First-principles data

r2SCAN run on Ta₂V₃Si (space group P6₃/mmc, No. 194), (101̄3) facet finished: E_surf = 2.87 J m-2
r2SCAN run on LiIr (space group P6̄m2, No. 187), (0001) facet finished: E_surf = 1.23 J m-2
r²SCAN+rVV10 run on ordered HgTe₀.₂₅Se₀.₇₅ (space group Pmn2₁, No. 31), (100) facet finished: E_surf = 0.24 J m-2
r2SCAN run on Ni₂O₃ (space group R3̄c, No. 167), (0001) facet finished: E_surf = 0.90 J m-2
r2SCAN run on Zr2Nb3Re (space group R-3m), (10-14) surface finished: E_surf = 2.46 J m-2
r2SCAN run on CuAl₂O₄ spinel, (210) facet (remark: perhaps lowered by a distortion) finished: E_surf = 1.90 J m-2
r²SCAN+rVV10 run on α-Ti₂Se, (110) facet finished: E_surf = 1.71 J m-2
r2SCAN run on PrAg₈Al₄ (space group I4/mmm, No. 139), (111) facet finished: E_surf = 1.14 J m-2
r²SCAN+rVV10 run on ordered Cd₀.₇₅Zn₀.₂₅Se (space group P4̄3m, No. 215), (110) facet finished: E_surf = 0.49 J m-2
r²SCAN+U run on Mg2GeO4 (space group Fd-3m), (310) surface finished: E_surf = 1.86 J m-2
r2SCAN run on Y₅Si₃ (space group P6₃/mcm, No. 193), (112̄2) facet finished: E_surf = 1.25 J m-2
r²SCAN+rVV10 run on Zn₂SnSiP₄ (space group I4̄, No. 82), (101) facet finished: E_surf = 1.05 J m-2
r2SCAN run on Y3NiPt (space group P21/m), (101) surface, no spin finished: E_surf = 1.07 J m-2
r2SCAN run on Ca2Al3Si (space group R-3m), (10-11) surface finished: E_surf = 1.03 J m-2
r2SCAN run on Hf₄BN₂ (space group R3̄m, No. 166), (101̄4) facet finished: E_surf = 2.25 J m-2
r2SCAN run on CaRh₃P₂ (space group C2/m, No. 12), (100) facet finished: E_surf = 1.40 J m-2
r2SCAN run on Rh₅Pt₂ (space group C2/m, No. 12), (001) facet finished: E_surf = 2.57 J m-2
r2SCAN run on Y3Si2 (space group P4/mbm), (210) surface finished: E_surf = 1.32 J m-2
r2SCAN run on YSb3O9 (space group P21/m), (001) surface finished: E_surf = 1.44 J m-2
r²SCAN+D4 run on NbS₃-HP, (101̄) facet finished: E_surf = 0.16 J m-2
r2SCAN run on ZrWMo (space group Imma), (001) surface finished: E_surf = 3.07 J m-2
r²SCAN+rVV10 run on In₈BiAs₇ (space group F4̄3m, No. 216), (331) facet finished: E_surf = 0.76 J m-2
r2SCAN run on Ti₂Ta₃Mo₄ (space group P3̄m1, No. 164), (112̄1) facet finished: E_surf = 2.78 J m-2
r2SCAN run on Tm₃HfN₄ (space group Cmmm, No. 65), (201) facet finished: E_surf = 1.38 J m-2